Relaxed structures from a DFT study of the Ga vacancy at the Sb core of the 90° Shockley partial in GaSb (F-43m)

They can include metastable forms and reference structures, such as a clean host or a free molecule. Learned potentials proposed many of the starting structures, and made any amorphous part.

The defect in the dipole's cell (Ga287Sb288, charge -3), relaxed in r2SCAN:
575
Lattice="21.2393 -21.3152 0.0118 23.7565 21.3152 -0.032 0 0 17.3492" pbc="T T T"
Sb 22.126 -18.192 0.021
Ga 24.602 -17.284 0.013
Sb 16.993 -14.624 0.019
Sb 24.479 -14.636 0.031
Ga 19.513 -13.723 0.042
Ga 26.944 -13.712 0
Sb 11.89 -11.096 0.022
Sb 19.475 -11.067 0.048
Sb 26.895 -11.074 0.023
Ga 14.426 -10.205 0.007
Sb 21.974 -7.583 0.045
Sb 29.41 -7.572 0.002
Ga 17.02 -6.674 0.03
Ga 24.474 -6.691 0.031
Ga 31.898 -6.712 0.017
Ga 9.313 -6.623 0.018
Sb 31.955 -4.058 0.016
Sb 9.219 -3.957 0.019
Sb 17.118 -4.005 -0.002
Sb 24.601 -4.018 0.01
Ga 4.15 -3.092 0.018
Ga 19.672 -3.129 0.015
Ga 27.104 -3.112 -0.002
Sb 20.015 -0.472 0.002
Ga 1.231 0.469 0.037
Sb 22.851 3.103 -0.005
Sb 38.356 3.071 0.008
Sb 15.519 3.23 -0.002
Ga 25.373 4.012 -0.004
Ga 40.857 4.036 -0.004
Ga 17.996 4.053 -0.001
Sb 33.097 6.605 0.023
Sb 18.063 6.688 0.003
Sb 25.495 6.671 -0.003
Ga 35.633 7.524 -0.003
Ga 20.546 7.568 -0.004
Ga 28.018 7.551 0.002
Sb 13.117 10.181 -0.017
Sb 20.569 10.216 0.001
Sb 28.06 10.216 -0.002
Ga 15.599 11.045 0.025
Ga 23.054 11.116 -0.008
Ga 30.58 11.1 0.012
Sb 23.019 13.772 -0.01
Sb 30.558 13.77 -0.004
Ga 18.045 14.579 -0.015
Ga 25.512 14.666 -0.012
Sb 25.408 17.323 -0.018
Ga 20.398 18.195 -0.016
Ga 22.039 -10.268 0.124
Sb 3.773 -0.439 0.101
Ga 8.606 0.432 0.079
Ga 33.068 3.911 0.071
Sb 15.576 13.683 0.066
Ga 34.453 -3.263 0.187
Ga 14.957 0.667 0.341
Sb 34.977 -0.684 0.693
Ga 12.666 0.658 1.338
Sb 37.615 -0.649 1.921
Sb 13.241 -3.87 2.003
Sb 11.88 3.15 2.022
Sb 30.611 -11.099 2.148
Ga 13.194 -6.562 2.1
Ga 15.879 -3.062 2.148
Sb 23.726 -0.452 2.15
Sb 31.093 -0.504 2.121
Ga 26.271 0.456 2.094
Ga 42.515 0.493 2.141
Ga 7.028 4.066 2.121
Ga 14.29 4.144 2.133
Ga 9.402 7.589 2.095
Sb 21.65 17.298 2.15
Ga 24.119 18.209 2.148
Sb 18.402 -18.174 2.183
Ga 20.89 -17.244 2.187
Sb 20.779 -14.602 2.207
Sb 28.176 -14.614 2.159
Ga 15.67 -13.785 2.191
Ga 23.257 -13.605 2.166
Sb 15.681 -11.104 2.176
Ga 25.549 -10.261 2.167
Ga 33.108 -10.293 2.159
Ga 10.63 -10.166 2.195
Sb 33.102 -7.665 2.165
Sb 18.258 -7.57 2.196
Sb 25.684 -7.586 2.201
Sb 10.644 -7.467 2.181
Ga 28.162 -6.697 2.165
Sb 5.458 -3.963 2.196
Sb 20.873 -4.031 2.19
Sb 28.288 -4.033 2.166
Ga 37.995 -3.264 2.167
Ga 30.776 -3.165 2.186
Ga 23.386 -3.107 2.178
Ga 7.97 -3.018 2.232
Sb 16.42 -0.44 2.242
Ga 18.911 0.44 2.202
Sb 4.593 3.112 2.174
Sb 19.149 3.1 2.17
Sb 26.632 3.106 2.151
Ga 36.936 3.866 2.169
Ga 21.643 4.001 2.168
Ga 29.201 3.968 2.161
Sb 29.293 6.644 2.162
Sb 36.891 6.572 2.157
Sb 21.759 6.659 2.165
Sb 14.349 6.755 2.168
Ga 31.839 7.507 2.206
Ga 16.842 7.561 2.173
Ga 24.256 7.567 2.166
Sb 16.849 10.194 2.188
Sb 24.299 10.227 2.165
Sb 31.869 10.203 2.179
Ga 19.322 11.092 2.17
Ga 26.805 11.122 2.165
Sb 19.285 13.739 2.169
Sb 26.786 13.785 2.16
Ga 21.758 14.646 2.16
Ga 29.297 14.688 2.167
Sb 23.776 20.865 2.161
Ga 18.245 -10.267 2.3
Ga 35.574 -6.817 2.275
Ga 20.818 -6.711 2.297
Ga 5.085 0.474 2.252
Sb 34.285 3.007 2.292
Sb 35.553 -4.185 2.375
Sb 7.676 -0.356 2.416
Sb 23.036 -10.991 2.459
Ga 33.536 0.444 2.607
Sb 12.676 -0.385 3.871
Ga 12.096 -2.983 4.226
Sb 41.228 -0.453 4.245
Ga 29.861 0.447 4.241
Ga 38.653 0.463 4.203
Ga 10.671 4.107 4.221
Sb 10.649 6.736 4.248
Sb 17.001 -14.628 4.342
Sb 24.447 -14.62 4.343
Ga 26.925 -13.745 4.336
Ga 19.489 -13.618 4.344
Sb 26.861 -11.104 4.334
Sb 19.761 -10.989 4.341
Ga 29.342 -10.266 4.318
Ga 14.414 -10.174 4.33
Sb 22.004 -7.89 4.339
Sb 29.362 -7.63 4.329
Sb 14.435 -7.475 4.304
Ga 31.857 -6.859 4.332
Ga 24.354 -6.695 4.335
Sb 31.871 -4.239 4.329
Sb 24.601 -4.031 4.331
Ga 19.642 -3.102 4.349
Ga 27.088 -3.118 4.326
Sb 27.378 -0.459 4.303
Ga 1.251 0.484 4.329
Sb 15.439 3.095 4.276
Sb 22.866 3.104 4.332
Sb 38.327 3.106 4.319
Sb 8.204 3.229 4.323
Ga 17.924 3.982 4.333
Ga 25.39 4.007 4.323
Ga 40.854 4.035 4.309
Sb 18.033 6.638 4.339
Sb 25.512 6.674 4.327
Ga 20.52 7.535 4.333
Ga 35.633 7.509 4.336
Ga 13.12 7.598 4.334
Ga 28.035 7.565 4.327
Sb 13.109 10.221 4.339
Sb 20.555 10.189 4.333
Sb 28.085 10.24 4.328
Ga 23.04 11.1 4.334
Ga 30.612 11.147 4.338
Sb 23.007 13.757 4.329
Sb 30.623 13.836 4.328
Ga 18.044 14.602 4.346
Ga 25.499 14.651 4.326
Sb 25.385 17.306 4.318
Ga 20.405 18.213 4.314
Sb 22.135 -18.184 4.35
Ga 24.606 -17.256 4.351
Sb 11.889 -11.106 4.355
Ga 17.002 -6.642 4.353
Ga 9.398 -6.501 4.358
Sb 39.212 -4.065 4.361
Sb 17.064 -3.958 4.364
Sb 9.42 -3.789 4.359
Ga 4.116 -3.105 4.351
Sb 3.757 -0.449 4.352
Sb 19.993 -0.448 4.421
Ga 15.163 0.42 4.391
Ga 22.539 0.449 4.358
Sb 30.43 3.063 4.357
Sb 33.092 6.595 4.406
Ga 15.608 11.031 4.365
Sb 15.596 13.659 4.406
Ga 34.278 -3.291 4.54
Ga 33.052 3.898 4.466
Ga 8.791 0.664 4.69
Sb 33.795 -0.696 5.063
Ga 11.076 0.646 5.691
Sb 23.024 -11.006 6.228
Sb 31.142 -0.676 6.259
Ga 18.266 -10.255 6.392
Ga 20.832 -6.712 6.387
Sb 37.663 -0.498 6.435
Ga 42.495 0.477 6.42
Sb 11.82 3.138 6.369
Ga 9.413 7.573 6.438
Sb 18.375 -18.187 6.51
Ga 20.87 -17.258 6.513
Sb 20.766 -14.613 6.489
Sb 28.174 -14.606 6.514
Ga 15.718 -13.733 6.5
Ga 23.249 -13.62 6.523
Sb 15.706 -11.068 6.49
Sb 30.615 -11.105 6.479
Ga 25.538 -10.276 6.502
Ga 33.099 -10.258 6.519
Ga 10.63 -10.172 6.523
Sb 18.276 -7.57 6.495
Sb 25.666 -7.604 6.474
Sb 33.098 -7.63 6.527
Sb 10.644 -7.474 6.523
Ga 28.144 -6.734 6.496
Ga 13.19 -6.567 6.489
Sb 28.239 -4.083 6.498
Sb 5.431 -3.998 6.509
Sb 20.887 -4.037 6.496
Sb 13.23 -3.871 6.483
Ga 30.724 -3.279 6.476
Ga 37.953 -3.163 6.509
Ga 23.399 -3.113 6.491
Ga 7.93 -3.046 6.506
Sb 23.751 -0.46 6.515
Ga 26.252 0.474 6.492
Sb 4.593 3.125 6.505
Sb 19.126 3.089 6.506
Sb 26.613 3.12 6.503
Ga 14.305 4 6.46
Ga 21.634 3.988 6.497
Ga 29.162 4.006 6.496
Ga 37.041 3.995 6.525
Ga 7.039 4.079 6.52
Sb 14.327 6.652 6.481
Sb 21.753 6.651 6.501
Sb 29.277 6.671 6.506
Sb 36.959 6.661 6.502
Ga 16.811 7.524 6.508
Ga 31.816 7.546 6.542
Ga 24.255 7.551 6.496
Sb 16.837 10.167 6.531
Sb 24.296 10.212 6.498
Sb 31.86 10.227 6.516
Ga 19.317 11.062 6.502
Ga 26.802 11.102 6.497
Sb 19.293 13.709 6.499
Sb 26.774 13.765 6.492
Ga 21.757 14.652 6.495
Ga 29.283 14.659 6.491
Sb 21.654 17.31 6.487
Ga 24.126 18.221 6.486
Sb 23.803 20.881 6.463
Ga 35.582 -6.804 6.579
Sb 35.559 -4.172 6.647
Ga 15.832 -3.021 6.551
Sb 7.337 -0.432 6.613
Ga 18.684 0.443 6.58
Ga 4.858 0.468 6.557
Sb 34.518 3.064 6.637
Sb 16.081 -0.356 6.737
Ga 35.232 0.49 6.943
Sb 11.076 -0.417 8.201
Ga 30.124 0.445 8.541
Sb 19.475 -11.067 8.648
Sb 26.892 -11.074 8.648
Ga 22.04 -10.268 8.565
Ga 29.383 -10.221 8.648
Sb 21.974 -7.583 8.645
Sb 14.465 -7.524 8.637
Ga 17.02 -6.674 8.647
Ga 24.474 -6.691 8.648
Ga 11.724 -3.011 8.55
Sb 27.542 -0.466 8.593
Sb 41.386 -0.456 8.625
Ga 38.9 0.445 8.555
Sb 30.467 3.089 8.636
Ga 10.687 4.086 8.557
Sb 10.643 6.713 8.603
Ga 13.126 7.552 8.646
Sb 22.126 -18.192 8.68
Ga 24.601 -17.284 8.684
Sb 16.994 -14.623 8.678
Sb 24.479 -14.637 8.662
Ga 19.513 -13.723 8.661
Ga 26.945 -13.712 8.678
Sb 11.89 -11.096 8.696
Ga 14.427 -10.205 8.654
Sb 29.41 -7.572 8.661
Ga 31.898 -6.711 8.688
Ga 9.313 -6.623 8.691
Sb 31.955 -4.057 8.687
Sb 39.203 -4.095 8.654
Sb 9.219 -3.957 8.692
Sb 17.119 -4.004 8.666
Sb 24.602 -4.018 8.668
Ga 4.15 -3.092 8.692
Ga 19.673 -3.129 8.661
Ga 27.104 -3.113 8.662
Sb 20.015 -0.472 8.675
Ga 1.231 0.469 8.709
Ga 22.524 0.452 8.656
Sb 8.27 3.108 8.655
Sb 22.851 3.103 8.672
Sb 38.356 3.072 8.679
Sb 15.519 3.23 8.672
Ga 33.068 3.91 8.745
Ga 25.373 4.012 8.67
Ga 40.857 4.036 8.66
Ga 17.996 4.053 8.674
Sb 33.098 6.605 8.699
Sb 18.063 6.688 8.678
Sb 25.495 6.671 8.673
Ga 35.633 7.524 8.667
Ga 20.546 7.568 8.67
Ga 28.018 7.551 8.677
Sb 13.117 10.181 8.654
Sb 20.569 10.216 8.675
Sb 28.06 10.216 8.674
Ga 15.599 11.045 8.698
Ga 23.055 11.116 8.667
Ga 30.58 11.1 8.688
Sb 15.576 13.683 8.74
Sb 23.019 13.772 8.664
Sb 30.558 13.77 8.67
Ga 18.045 14.579 8.659
Ga 25.512 14.666 8.662
Sb 25.408 17.323 8.655
Ga 20.398 18.195 8.657
Sb 3.773 -0.44 8.773
Ga 8.606 0.432 8.752
Ga 34.453 -3.263 8.862
Ga 14.958 0.666 9.013
Sb 34.978 -0.683 9.368
Ga 12.667 0.657 10.011
Sb 37.618 -0.649 10.595
Sb 13.239 -3.869 10.676
Sb 11.882 3.149 10.695
Sb 20.762 -14.627 10.841
Sb 28.188 -14.622 10.824
Ga 15.676 -13.791 10.848
Ga 23.263 -13.747 10.841
Sb 15.671 -11.104 10.841
Sb 23.193 -11.097 10.823
Sb 30.616 -11.101 10.812
Ga 33.114 -10.293 10.831
Ga 18.214 -10.226 10.828
Ga 25.685 -10.222 10.838
Sb 33.104 -7.665 10.837
Sb 25.7 -7.564 10.832
Ga 20.767 -6.69 10.825
Ga 28.191 -6.69 10.832
Ga 13.194 -6.561 10.765
Sb 28.291 -4.028 10.834
Ga 37.996 -3.264 10.842
Ga 15.877 -3.062 10.813
Ga 23.392 -3.112 10.834
Sb 23.725 -0.455 10.824
Sb 31.095 -0.503 10.794
Ga 26.271 0.453 10.766
Ga 42.514 0.487 10.814
Sb 4.598 3.104 10.84
Sb 19.149 3.099 10.846
Sb 26.63 3.103 10.826
Ga 36.939 3.866 10.841
Ga 21.642 4.002 10.843
Ga 29.2 3.967 10.835
Ga 7.034 4.057 10.795
Ga 14.291 4.143 10.807
Sb 29.292 6.643 10.837
Sb 36.893 6.573 10.83
Sb 21.759 6.659 10.84
Sb 14.35 6.755 10.841
Ga 9.413 7.587 10.77
Ga 16.843 7.561 10.847
Ga 24.255 7.567 10.841
Sb 24.299 10.228 10.84
Ga 19.323 11.092 10.844
Ga 26.804 11.122 10.84
Sb 19.285 13.739 10.843
Sb 26.786 13.785 10.835
Ga 21.758 14.645 10.834
Ga 29.297 14.687 10.842
Sb 21.65 17.297 10.824
Ga 24.12 18.207 10.822
Sb 23.776 20.863 10.833
Sb 18.397 -18.18 10.851
Ga 20.892 -17.274 10.854
Ga 10.631 -10.166 10.867
Sb 10.644 -7.467 10.855
Sb 18.227 -7.547 10.854
Ga 35.576 -6.817 10.949
Sb 5.458 -3.963 10.869
Sb 20.869 -4.016 10.853
Ga 30.782 -3.164 10.859
Ga 7.971 -3.021 10.905
Sb 16.42 -0.44 10.916
Ga 18.912 0.438 10.874
Ga 5.087 0.466 10.925
Ga 31.839 7.506 10.881
Sb 16.849 10.194 10.861
Sb 31.869 10.202 10.854
Sb 35.554 -4.185 11.049
Sb 34.286 3.008 10.967
Sb 7.678 -0.359 11.089
Ga 33.539 0.444 11.283
Sb 12.677 -0.386 12.545
Ga 12.095 -2.983 12.901
Sb 41.229 -0.455 12.92
Ga 29.862 0.443 12.916
Ga 38.653 0.459 12.878
Ga 10.675 4.104 12.895
Sb 10.656 6.732 12.923
Sb 22.134 -18.193 13.025
Ga 24.614 -17.296 13.025
Sb 24.482 -14.653 13.018
Sb 16.984 -14.642 13.018
Ga 19.507 -13.756 13.019
Ga 26.961 -13.769 13.011
Sb 11.892 -11.106 13.03
Sb 19.458 -11.097 13.018
Sb 26.902 -11.124 13.009
Ga 29.38 -10.263 12.993
Ga 14.416 -10.168 13.005
Ga 21.98 -10.235 13.016
Sb 21.986 -7.57 13.014
Sb 29.37 -7.628 13.003
Sb 14.426 -7.472 12.978
Ga 31.867 -6.858 13.007
Ga 24.49 -6.681 13.01
Ga 16.984 -6.629 13.028
Ga 9.398 -6.502 13.033
Sb 31.872 -4.238 13.003
Sb 39.213 -4.066 13.036
Sb 17.057 -3.95 13.038
Sb 24.601 -4.017 13.006
Sb 9.42 -3.791 13.034
Ga 4.116 -3.109 13.026
Ga 19.636 -3.105 13.023
Ga 27.102 -3.121 13.001
Sb 3.759 -0.453 13.027
Sb 27.376 -0.461 12.977
Ga 22.539 0.446 13.033
Ga 1.251 0.473 13.003
Sb 15.44 3.095 12.95
Sb 22.865 3.102 13.007
Sb 30.429 3.061 13.032
Sb 38.325 3.103 12.995
Sb 8.209 3.224 12.997
Ga 17.924 3.982 13.008
Ga 25.389 4.006 12.998
Ga 40.854 4.016 12.983
Sb 18.033 6.638 13.014
Sb 25.51 6.673 13.001
Ga 20.519 7.536 13.007
Ga 35.636 7.509 13.011
Ga 13.125 7.597 13.009
Ga 28.033 7.565 13.001
Sb 13.112 10.221 13.014
Sb 20.554 10.189 13.007
Sb 28.084 10.239 13.002
Ga 15.61 11.031 13.04
Ga 23.039 11.1 13.008
Ga 30.61 11.146 13.012
Sb 23.007 13.757 13.004
Sb 30.623 13.836 13.003
Ga 18.045 14.601 13.021
Ga 25.499 14.65 13
Sb 25.385 17.305 12.993
Ga 20.406 18.21 12.988
Sb 19.992 -0.451 13.096
Ga 15.164 0.419 13.065
Ga 33.053 3.897 13.141
Sb 33.093 6.595 13.081
Sb 15.596 13.659 13.08
Ga 34.28 -3.291 13.215
Ga 8.793 0.659 13.365
Sb 33.795 -0.695 13.739
Ga 11.077 0.644 14.367
Sb 31.143 -0.675 14.936
Sb 11.821 3.136 15.045
Sb 37.663 -0.498 15.11
Ga 42.494 0.47 15.096
Ga 14.306 4 15.135
Ga 9.424 7.571 15.113
Sb 23.803 20.879 15.14
Sb 18.37 -18.192 15.191
Ga 20.872 -17.289 15.196
Sb 20.749 -14.638 15.204
Sb 28.187 -14.613 15.199
Ga 23.254 -13.76 15.197
Ga 15.722 -13.74 15.193
Sb 15.694 -11.07 15.175
Sb 23.182 -11.108 15.212
Sb 30.622 -11.107 15.164
Ga 33.106 -10.258 15.195
Ga 10.631 -10.172 15.199
Ga 18.234 -10.215 15.212
Ga 25.674 -10.239 15.183
Sb 25.683 -7.583 15.192
Sb 33.099 -7.63 15.205
Sb 10.644 -7.474 15.199
Sb 18.245 -7.548 15.186
Ga 20.781 -6.689 15.209
Ga 28.172 -6.727 15.178
Ga 13.189 -6.565 15.173
Sb 28.242 -4.078 15.18
Sb 5.431 -3.998 15.184
Sb 20.882 -4.021 15.181
Sb 13.228 -3.87 15.159
Ga 30.729 -3.278 15.153
Ga 37.954 -3.164 15.185
Ga 23.405 -3.118 15.184
Ga 7.93 -3.049 15.182
Ga 15.829 -3.021 15.235
Sb 23.749 -0.463 15.19
Ga 4.86 0.46 15.233
Ga 26.252 0.472 15.169
Sb 4.598 3.118 15.188
Sb 19.125 3.088 15.18
Sb 26.612 3.118 15.177
Ga 21.634 3.988 15.171
Ga 29.161 4.004 15.171
Ga 37.044 3.994 15.203
Ga 7.046 4.069 15.194
Sb 14.328 6.651 15.157
Sb 21.753 6.651 15.175
Sb 29.277 6.67 15.179
Sb 36.96 6.662 15.179
Ga 16.812 7.525 15.183
Ga 31.816 7.546 15.216
Ga 24.255 7.551 15.171
Sb 16.837 10.168 15.206
Sb 24.295 10.212 15.173
Sb 31.86 10.227 15.189
Ga 19.317 11.063 15.177
Ga 26.801 11.102 15.172
Sb 19.293 13.709 15.174
Sb 26.774 13.765 15.167
Ga 21.757 14.652 15.17
Ga 29.283 14.658 15.166
Sb 21.654 17.31 15.163
Ga 24.127 18.219 15.162
Ga 35.584 -6.805 15.254
Sb 35.56 -4.173 15.322
Sb 7.339 -0.435 15.289
Ga 18.684 0.441 15.258
Sb 34.52 3.065 15.312
Sb 16.08 -0.356 15.413
Ga 35.232 0.491 15.618
Sb 11.076 -0.418 16.878
Ga 11.724 -3.011 17.23
Ga 30.123 0.445 17.219
Ga 38.9 0.444 17.232
Ga 10.687 4.086 17.232
Ga 29.384 -10.221 17.331
Sb 14.465 -7.524 17.319
Sb 39.203 -4.095 17.329
Sb 27.542 -0.466 17.271
Sb 41.386 -0.456 17.304
Ga 22.524 0.452 17.334
Sb 8.27 3.108 17.335
Sb 30.467 3.089 17.311
Sb 10.644 6.712 17.283
Ga 13.126 7.552 17.322
